Computed values

We ran rev-vdW-DF2//r2SCAN+rVV10 on the reaction Co* + 2 F* + Hhfac(g) → Co vacancy + CoF(hfac)(g) + HF(g) at a top Co atom (originally bonded to 5 F) on (110) surface of CoF₂ (1.25 nm² cell) (remark: r2SCAN+rVV10 missed its lab check on which materials etch; its electronic state is in doubt) and found that its overall ΔE per removed atom is 2.47 eV. We ran ωB97M-V//r2SCAN+rVV10 on the reaction Hf* + 4 F* + 3 SiH4(g) → Hf vacancy + HfH3F(g) + 3 SiH3F(g) at a top Hf atom (originally bonded to 6 F) on amorphous HfOF2 (1.39 nm² cell) (remark: r2SCAN+rVV10 missed its lab check on which materials etch; one site of one small amorphous model) and found that its overall ΔE per removed atom is 6.29 eV. We ran rev-vdW-DF2//r2SCAN+rVV10 on the reaction Sc* + 3 F* + THF(g) → Sc vacancy + ScF3(THF)(g) at a top Sc atom (originally bonded to 5 F) on 5-fold site on the ScF₃(100) surface (1.62 nm² cell) (remark: not checked against measurements; includes a rearrangement of the surface; the vacancy's form may be peculiar to r2SCAN+rVV10) and found that its overall ΔE per removed atom is 3.62 eV. When the etch reaction MgF2(s) + 2 NMe3(g) → MgF2(NMe3)2(g) of bulk MgF2 (P42/mnm) is calculated with RPBE//r2SCAN+rVV10 (remark: only r2SCAN+rVV10 has a lab check's verdict), the overall ΔE per removed atom is 1.39 eV.